r2SCAN gives rhombohedral BaGe(BO3)2 in R-3, #148 a formation energy from the elements of -2.57 eV atom⁻¹.
r2SCAN+U predicts that monoclinic bismuth cobalt fluoride (BiCoF5) in C2/c, #15 has an electron band mass of 43.00 m0.
r2SCAN predicts that orthorhombic Mg3Ga6Al intermetallic in Immm, #71 has a reflectance at 450 nm of 81 %, a reflectance at 550 nm of 77 %, a reflectance at 633 nm of 77 % and a reflectance at 650 nm of 77 %.
r2SCAN+rVV10 gives orthorhombic cesium copper neptunium sulfide (CsCuNpS3) in Cmcm, #63 a magnitude of CQ(Cu) of 4.26 MHz and a position of the highest-frequency peak in the copper NQR spectrum of 2.14 MHz.
r2SCAN predicts that SrSnN in P4/nmm has a N(EF) including spin-orbit coupling of 0.18 per eV per atom.
r2SCAN predicts that monoclinic calcium zirconium niobium nitride (Ca3ZrNb2N6) in C2/m, #12 has a shear elastic modulus of 143 GPa, a Young's modulus of 344 GPa, a Poisson's ratio σ of 0.21, a D_calc of 5.35 g/cm3, a K of 195 GPa and an A^U of 0.06.
r2SCAN gives Y4Rh7Sn6 in Im-3m a dNN(Rh–Sn) of 2.70 Å and a dNN(Y–Rh) of 3.09 Å.
r2SCAN gives orthorhombic Hf4PtGa3 intermetallic in Pmm2, #25 a cell volume per atom of 18.7 Å³ per atom.
r2SCAN gives tetragonal yttrium nickel germanide (YNi2Ge3) in I4/mmm, #139 a position of the reflectivity dip of 390 nm and a reflectance at the dip of 44 %.
r2SCAN predicts that Hf2Pd2InBi in I-42d has a VB1–VB2 splitting of 0.00 eV.
r2SCAN gives tetragonal cerium silicide (Ce5Si4) in P4_12_12, #92 a magnetic moment of 0.83 Bohr magnetons per atom.
r2SCAN+rVV10 predicts that TaNiSe5 in Cmcm has a B0 of 42 GPa.
r2SCAN + spin-orbit coupling predicts that triclinic C16H20N2OS in P-1, #2 has a SOC-induced valence-band spin splitting of 0.00 meV, a k-linear spin-splitting coefficient of the valence band of 0.00 eV Å, a SOC-induced conduction-band spin splitting of 0.00 meV and a linear spin-splitting coefficient of the conduction band of 0.00 eV Å.
r2SCAN gives tetragonal NbFe2Pt3 intermetallic in P4/mmm, #123 an imaginary part of the interband dielectric function at 0.5 eV of 50, an imaginary part of the interband dielectric function at 0.75 eV of 53, an imaginary part of the interband dielectric function at 1 eV of 53, an imaginary part of the interband dielectric function at 1.25 eV of 51, an imaginary part of the interband dielectric function at 1.5 eV of 41 and an imaginary part of the interband dielectric function at 2 eV of 30.
r2SCAN predicts that tetragonal Sr2Pt4Ge3As in P-4m2, #115 has a Sr-4d N(EF) per eV per Sr atom of 0.36, a Pt-5d N(EF) per eV per Pt atom of 0.32, a Ge-4s N(EF) per eV per Ge atom of 0.059, a Ge-4p N(EF) per eV per Ge atom of 0.48, an As-4s N(EF) per eV per As atom of 0.033 and an As-4p N(EF) per eV per As atom of 0.25.
r2SCAN predicts that rhombohedral La3Ni2Rh7 intermetallic in R-3m, #166 has a width of the energy range where the principal components of Re ε differ in sign of 0.00 eV and an average imaginary part of the interband relative permittivity (800–2500 nm) of 58.